First-principles data

With transition-state theory on r2SCAN+rVV10, we obtain for the reaction Ru(EtCp)* + H2 → RuH* + EtCpH on Si(100)-(2×1), with one H on each dimer atom, carrying the product of Si-H* + Ru(EtCp)(dmpd) → Si-Ru(EtCp)* + Hdmpd (surface cell area 1.18 nm², p = 10 Pa) (remark: not checked against measurements; the reference surface relaxed to a lower form; the saddle may be that of another motion) an Arrhenius activation energy for reaction from the adsorbed state (250 °C) of 0.43 eV, a log10 of the prefactor of the reaction from the adsorbed state in s⁻¹ at 250 °C of 11.1, a decadic logarithm of the rate coefficient in s⁻¹ for reaction out of the adsorbed state at 250 °C of 7.0 and a lg(rf / s⁻¹) per site, reverse reaction excluded, T = 250 °C of 2.0.

With transition-state theory on rev-vdW-DF2//r2SCAN+rVV10, we obtain for the reaction HfCp(NMe2)3 → C11H22HfN3* + H* (by C-H scission; HfCp(NMe2)3 = (cyclopentadienyl)tris(dimethylamido)hafnium) on bare Cu(100) surface (surface cell area 1.01 nm², p = 10 Pa) (remark: this method missed its lab check on sticking probabilities; crowded by its periodic images; the adsorbed molecule has a nearly broken bond) an Arrhenius activation energy for reaction from the adsorbed state (250 °C) of 1.10 eV and a decadic logarithm of the rate coefficient in s⁻¹ for reaction out of the adsorbed state at 250 °C of -0.3.

Calculations on the reaction C2F3O2* + H2O → CF3COOH + OH* at a full inhibitor layer of CF3COOH (bound by CF3COOH + OH* → C2O2F3* + H2O; 3.4 per nm²) on amorphous SiO2 with 4.1 OH per nm² (1.45 nm² cell, gas at 10 Pa) with transition-state theory on optB88-vdW//r2SCAN+rVV10 (remark: r2SCAN+rVV10 missed its lab check on layers' densities and losses; an unconfirmed saddle; one patch of a glass that a learned potential made; the slab has a lower form; with estimated vibrations) yield an Arrhenius activation energy for reaction from the adsorbed state (250 °C) of 0.80 eV, a decadic logarithm of the rate coefficient in s⁻¹ for reaction out of the adsorbed state at 250 °C of 7.0, a log10 of the backward rate constant (s⁻¹) at 250 °C of 8.1 and a decadic logarithm of the reaction probability per incident molecule at 250 °C of -4.4.

With transition-state theory on optB88-vdW//r2SCAN+rVV10, we obtain for the reaction Ru(acac)2(CO)2 → C12H13O6Ru* + H* (by C-H scission, with the H going to the surface's N; Ru(acac)2(CO)2 = bis(acetylacetonato)dicarbonylruthenium) at a full inhibitor layer of aniline (bound by aniline → C6H6N* + ½ H2; 4.5 per nm²) on TiN (100), bare (surface cell area 1.78 nm², p = 10 Pa) (remark: not checked against measurements; from a constrained structure, not a true saddle; with estimated vibrations) an Arrhenius activation energy for reaction from the adsorbed state (250 °C) of 4.05 eV, a decadic logarithm of the rate coefficient in s⁻¹ for reaction out of the adsorbed state at 250 °C of -29.3 and a decadic logarithm of the reaction probability per incident molecule at 250 °C of -41.3.

With transition-state theory on rev-vdW-DF2//r2SCAN+rVV10, we obtain for the reaction Ru(tmm)(CO)3 → Ru(tmm)(CO)3* (between the inhibitors; Ru(tmm)(CO)3 = tricarbonyl(trimethylenemethane)ruthenium) at a full inhibitor layer of (dimethylamino)dimethyl(octyl)silane (bound by SiMe2(nOct)(NMe2) → SiC12H28N* + ½ H2; 1.9 per nm²) on bare Ru(0001) surface (surface cell area 1.57 nm², p = 10 Pa) (remark: not checked against measurements; from a constrained structure, not a true saddle; the top may be a constrained point on the way into the layer; with estimated vibrations) an Arrhenius activation energy for reaction from the adsorbed state (250 °C) of 0.61 eV, a decadic logarithm of the rate coefficient in s⁻¹ for reaction out of the adsorbed state at 250 °C of 6.2, a log10 of the backward rate constant (s⁻¹) at 250 °C of -8.5 and a decadic logarithm of the reaction probability per incident molecule at 250 °C of -4.5.

With transition-state theory on r2SCAN+rVV10, we obtain for the reaction Ru(EtCp)2 → C14H17Ru* + H* (by C-H scission, and then H2O leaves to the gas; Ru(EtCp)2 = bis(ethylcyclopentadienyl)ruthenium) at a full inhibitor layer of 3-hexyne (bound by hexyne + H* → C6H11*; 2.8 per nm²) on wurtzite CoO(0001) with 5.7 bridging OH per nm² (a model of cobalt's native oxide) (1.40 nm² cell, gas at 10 Pa) (remark: not checked against measurements; from a constrained structure, not a true saddle; the highest top is that of the by-product's leaving; the true top may be higher; with estimated vibrations) an Arrhenius activation energy for reaction from the adsorbed state (250 °C) of 2.68 eV, a log10 of the prefactor of the reaction from the adsorbed state in s⁻¹ at 250 °C of 13.2, a decadic logarithm of the rate coefficient in s⁻¹ for reaction out of the adsorbed state at 250 °C of -12.6 and a decadic logarithm of the reaction probability per incident molecule at 250 °C of -25.6.

Calculations on the reaction [C5H7O2]* + HfCpCl3 → Cl* + [C5H7O2]Hf(C5H5)Cl2* (HfCpCl3 = trichloro(cyclopentadienyl)hafnium) at a full inhibitor layer of acetylacetone (enol) (bound by Hacac + OH* → C5H7O2* + H2O; 3.3 per nm²) on a-HfO2 with a surface OH coverage of 6.7 per nm² (surface cell area 1.19 nm², p = 10 Pa) with transition-state theory on HSE06-D3(BJ)//r2SCAN+rVV10 (remark: not checked against measurements; from a constrained structure, not a true saddle; one patch of a glass that a learned potential made; the true top may be higher; with estimated vibrations) yield an Arrhenius activation energy for reaction from the adsorbed state (250 °C) of 1.40 eV, a decadic logarithm of the rate coefficient in s⁻¹ for reaction out of the adsorbed state at 250 °C of -1.5 and a lg(rf / s⁻¹) per site, reverse reaction excluded, T = 250 °C of -9.4.

Calculations on the reaction ZrCp(NMe2)3 → C11H22N3Zr* + H* (by C-H scission; ZrCp(NMe2)3 = (cyclopentadienyl)tris(dimethylamido)zirconium) at a full inhibitor layer of (dimethylamino)trimethylsilane (bound by SiMe3(NMe2) → SiC5H14N* + ½ H2; 2.0 per nm²) on bare W(110) surface (surface cell area 1.48 nm², p = 10 Pa) with transition-state theory on rev-vdW-DF2//r2SCAN+rVV10 (remark: not checked against measurements; with estimated vibrations) yield an Arrhenius activation energy for reaction from the adsorbed state (250 °C) of 1.42 eV, a decadic logarithm of the rate coefficient in s⁻¹ for reaction out of the adsorbed state at 250 °C of -5.8 and a decadic logarithm of the reaction probability per incident molecule at 250 °C of -19.4.

With transition-state theory on optB88-vdW//r2SCAN+rVV10, we obtain for the reaction [C4H9O3P]H* + HfCl4 → [C4H9O3P]HfCl3* + HCl at a full inhibitor layer of butylphosphonic acid (bound by BuPO3H2 + OH* → PC4H10O3* + H2O; 1.4 per nm²) on amorphous WO3 with 4.1 OH per nm² (a model of tungsten's native oxide) (1.46 nm² cell, gas at 10 Pa) (remark: not checked against measurements; an unconfirmed saddle; one patch of a glass that a learned potential made; with estimated vibrations) an Arrhenius activation energy for reaction from the adsorbed state (250 °C) of 0.41 eV, a decadic logarithm of the rate coefficient in s⁻¹ for reaction out of the adsorbed state at 250 °C of 9.1 and a decadic logarithm of the reaction probability per incident molecule at 250 °C of 0.0.